Computed values

r²SCAN run on rhombohedral GaAlSb₂ [R3m, rhombohedral] finished: Eg at room temperature (r2SCAN+rVV10) = 0.59 eV
r²SCAN run on orthorhombic BaGa₂Se₄ [Cccm, orthorhombic] finished: Eg at room temperature (r2SCAN+rVV10) = 2.01 eV